Simulation summary

Within BEEF-vdW on rev-vdW-DF2 geometries, an ordered monolayer of the thiol C2H6S (R-SH → RS* + ½ H2, R = ethyl) on clean cobalt (0001) surface (4.76 molecules per nm², 1 per cell) (remark: not checked against measurements; uncertain by about 0.2 μB) is found to have an adsorption-induced change in the spin magnetic moment of the ferromagnetic slab of -0.4 μB per molecule.